Computed values

[PBEsol] Ba₂LaRuO₆ in R3̄, no. 148, indium atom occupying a ruthenium lattice site, 1 in 4 (remark: not the ground state): substitution energy E_sub = 1.0 eV
[SevenNet-0 (machine-learned potential)] Y₃Ag₄InS₈ in C2/m, no. 12, copper atom occupying a silver lattice site (site 1 of 3), 1 in 8: substitution energy E_sub = 0.1 eV
[MACE-MPA-0 (machine-learned potential)] BaMn2Bi2 in I4/mmm, Sb substituting for Bi, 1 in 10 (remark: not the ground state): substitution energy E_sub = -0.5 eV
[r2SCAN+rVV10] 3R graphite (carbon), chlorine substitutional, 1 in 50 (remark: doubtful: a reported test of magnetic order or of stability may not show what is said of it): substitution energy E_sub = 8.4 eV